{"formula": "Sc2TiO5", "sg": "Cmcm, orthorhombic", "xc": "LDA", "theoretical band gap [eV]": 3.18}
{"formula": "V3Ir", "sg": "Fm-3m, cubic", "case": "(110) surface plane, 6.3 Å film", "xc": "optB88-vdW", "theoretical band gap [eV]": 0.00, "measured": "bulk V3Ir (A15, Pm-3n): band gap = 0 eV (a metal, no gap)"}
{"formula": "Y2NiSi2", "sg": "C2/m, monoclinic", "xc": "r2SCAN", "theoretical band gap [eV]": 0.00}
{"formula": "BaPd2P4", "sg": "I4/mmm, tetragonal", "case": "(100) surface plane, 3.4 Å film", "xc": "HSE06", "theoretical band gap [eV]": 0.00}
{"formula": "Ti6IrCo", "sg": "I4/mmm, tetragonal", "xc": "HSE06", "theoretical band gap [eV]": 0.00}
{"formula": "Sr8RuIrO12", "sg": "R-3, rhombohedral", "xc": "HSE06", "theoretical band gap [eV]": 0.84}
{"formula": "CaPtAl2", "sg": "R3m, rhombohedral", "case": "(11-20) surface plane, 10.8 Å film", "xc": "HSE06", "theoretical band gap [eV]": 0.00}
{"formula": "WCr4", "sg": "I4/m, tetragonal", "case": "(110) surface plane, 9.2 Å film", "xc": "HSE06", "theoretical band gap [eV]": 0.00}
{"formula": "Sn2Te5", "sg": "C2/m, monoclinic", "case": "(100) surface plane, 11.7 Å film", "xc": "HSE06", "theoretical band gap [eV]": 1.35}
{"formula": "Zr2PdSe6", "sg": "C2/m, monoclinic", "case": "(001) surface plane, 10.1 Å film", "xc": "PBEsol", "theoretical band gap [eV]": 0.00}
{"formula": "Ag2ZrCl6", "sg": "R-3", "case": "(0001) surface, 11.7 Å film", "xc": "HSE12s", "theoretical band gap [eV]": 4.22}
{"formula": "CoNiCu2", "sg": "R-3m, rhombohedral", "xc": "HSE06", "theoretical band gap [eV]": 0.00}
{"formula": "Sc2GaSn3", "sg": "I4_1/amd, tetragonal", "xc": "HSE06", "theoretical band gap [eV]": 0.00}
{"formula": "MoRh2Zn", "sg": "P4/mmm, tetragonal", "xc": "HSE06", "theoretical band gap [eV]": 0.00}
{"formula": "La4Al2O", "sg": "I4/mmm, tetragonal", "xc": "HISS", "theoretical band gap [eV]": 0.00}
{"formula": "RhPd4Zn5", "sg": "P4/mmm, tetragonal", "xc": "HSE06", "theoretical band gap [eV]": 0.00}